DFT results

Ag3 Hg1 Nb6 [Amm2, #38] | DFT (LDA) (remark: doubtful: it includes the strain energy of another functional's geometry) | E_mix (ref. Nb3Ag2 and Nb3Hg2, both I4/mmm) -18.61 meV per atom